Calculated properties

Crystal	Space group	Case	Theory	First-shell Hg bond distance (max.) [Å]	(001) out-of-plane strain [%]
orthorhombic HgO	-	-1% (001) biaxial strain	HSE06+D3	2.032	0.929
HgSnSe	#67	-2% (001) biaxial strain	r2SCAN+rVV10	3.554	0.627